{"formula": "PtPdNi2Si2", "sg": "P4mm", "case": "+0.8% uniaxial strain along [001]", "xc": "MACE-MPA-0 (machine-learned potential)", "volume [Å³ per atom]": 13}
{"formula": "Pt₂PdZn₄", "sg": "#139", "xc": "DFT (LDA)", "formation energy [eV per atom]": -0.4}
{"formula": "SrCaSSe", "sg": "#160", "xc": "vdW-DF-cx", "calculated smallest direct gap [eV]": 2.858}
{"formula": "CdSnTe2", "sg": "R-3m", "case": "on the lattice of MgSnTe2", "xc": "DFT-r2SCAN", "resistivity from phonons at 300 K (in the basal plane) [μΩ cm]": 110.9, "resistivity from phonons at 300 K (along c) [μΩ cm]": 102.0, "electron-phonon coupling constant λ": 0.623, "electrons' mean free path at 300 K [nm]": 5.272}
{"formula": "ZrTiSb", "sg": "P4/nmm", "xc": "DFT-PBEsol", "resistivity at 300 K [μΩ cm]": 24}
{"formula": "L12 Pd₃Sn", "xc": "SG4", "lowest optical phonon at the zone centre (negative if imaginary) [cm⁻¹]": 117.9}
{"formula": "Ta₂P₃", "sg": "#187", "xc": "HSE12s", "lowest optical phonon at the zone centre (negative if imaginary) [cm⁻¹]": 112.3}
{"formula": "ScIr2In", "sg": "Fm-3m", "xc": "TPSS", "volume [Å³ per atom]": 17}
{"formula": "GaTaO₄", "sg": "#65", "xc": "DFT (LDA)", "calculated smallest direct gap [eV]": 1.967}
{"formula": "CaMg₂Ag₃", "sg": "#123", "xc": "DFT-HSE06", "volume [Å³ per atom]": 21}
{"formula": "K₆B₂As₃P", "sg": "#1", "xc": "MACE-MPA-0 (machine-learned potential)", "shear modulus (Hill average) [GPa]": 7.93, "Young's modulus (Hill average) [GPa]": 20.83, "highest zone-centre vibration of the computed cell [cm⁻¹]": 1035, "energy of mixing from K3BP2 and K3BAs2 in the C2/c structure [meV/atom]": -1.553, "Poisson's ratio (Hill average)": 0.313, "longitudinal speed of sound in a polycrystal [km/s]": 3.545}
{"formula": "Ta3MoW4", "sg": "P4/mmm", "xc": "DFT-HSE06", "density of states within about 0.2 eV of the Fermi level [states/eV per atom]": 0.430}